We ran HSE06 on a substitutional carbon impurity at the oxygen site in MgO (magnesia) (net spin 1 μB at charge -1 and 0 μB at charge -2) (remark: such energies were too low in their lab check) and found that its E_em for electron capture at q = -1 (vertical, if radiative) is 0.54 eV, its vertical optical ionization energy, electron to the conduction band, initial charge state -2 is 2.82 eV, its classical (Franck-Condon) emission energy for radiative hole capture at charge -2 is 3.71 eV and its E_opt (vertical), hole photoionization to the valence band from charge -1 is 6.00 eV.